Calculated properties

BN in F-43m, Cu-for-B substitution, charge 0, spin 1, about C2v symmetry, nucleus: B with 4 N at 1.54 to 1.57 Å, 2.59 Å from the atom with the most spin, mean of 2 alike by PBEsol on HSE06 geometries => isotropic ¹¹B hyperfine coupling constant -2.81 MHz, axial part b of the boron-11 hyperfine tensor (where A∥ = a + 2b) 1.09 MHz, ¹¹B quadrupolar coupling constant C_Q -0.19 MHz, Voronoi atomic spin population ρ 0.005 electrons